amorphous InGaZnO4 (cooled at 3 K/ps), H atom (of a hydroxyl; nearest O at 0.993 and 1.71 Å; its O has Ga at 1.97 Å (which has 4 O), In at 2.23 Å (5 O), In at 2.58 Å (6 O)) at interstitial H (charge -1; as a hydroxyl; nearest metals Ga at 2.3 Å, Ga at 2.5 Å, In at 2.7 Å, In at 2.9 Å and Ga at 2.9 Å) | DFT-r2SCAN (remark: such values missed their lab check, which had only other elements; a learned potential made the glass; it may ionize in a larger cell; metals trap two of the electrons, and in HSE06 such forms are almost never as stable as charge +1; includes a lasting rearrangement of the glass) | quadrupole coupling C_Q of ²H: 0.214 MHz | field-gradient asymmetry η: 0.08